- Rb2AuBr [Cmcm], on the lattice of Rb2AuCl: WC lowest optical-branch frequency at the BZ center (negative for an imaginary mode) 18.67 cm-1
- orthorhombic ordered YSc0.5In0.5N2 [Cmmm, no. 65], ε_biax = +1.2% in the (001) plane: DFT-PBEsol lowest optical-branch frequency at the BZ center (negative for an imaginary mode) 68.67 cm-1
- Xe [P63/mmc], at 1.5 GPa: sX-LDA lowest optical-branch frequency at the BZ center (negative for an imaginary mode) 34.64 cm-1
- trigonal ordered AlP0.5As0.375Sb0.125 [P3m1, no. 156], -2.25% strain along the [11-20] axis, no transverse cell relaxation: DFT-r2SCAN lowest optical-branch frequency at the BZ center (negative for an imaginary mode) 35.80 cm-1